DFT results

Crystal & System & Functional & Remark & Magnetic moment of the Ni impurity [μB] \\
\hline
Ni at the Σ11 (113)[1-10] symmetric tilt grain boundary in fcc Rh & substituting for Rh, 2.78 solute atoms per nm² & DFT (LDA) & the functionals differ on the solute's moment & 0.00 \\